First-principles data

At the r2SCAN level, PdInTaO6 [P4_2nm] (at a temperature of 300 K) shows a frequency below which phonons contribute 50% of κL in 100 nm grains of 91 1/cm and a frequency below which phonons contribute 90% of κL in 100 nm grains of 210 1/cm.